{"compound": "NaBS2O8", "space_group": "P2/c", "system": "Si(B) center", "method": "HSE06", "transition level ε(−1/+1) measured from the VBM [eV]": 4.73, "transition level ε(−1/+1) measured down from the CBM [eV]": 3.51}
{"compound": "tetragonal BaTiO3", "space_group": "P4mm", "system": "Ti vacancy", "method": "r²SCAN with HSE06 band edges", "remark": "By its imaginary polar vibration the perfect crystal would distort at 0 K, and these numbers are for the undistorted form", "PL FWHM (300 K, electron capture, initial charge +1) [eV]": 0.80}